Simulation summary

compound & space group & case & functional & remark & spin density integrated over the atom's Voronoi cell [electrons] \\
\hline
diamond cubic Si & Fd-3m & interstitial Ca, charge +1, spin 1/2, about C3v symmetry, nucleus: Si with 4 Si at 2.34 to 2.50 Å and 1 Ca at 2.83 Å, 2.83 Å from the atom with the most spin, mean of 3 alike & DD-PBE0 on HSE06 geometries & probably depends on the cell's size & 0.042 \\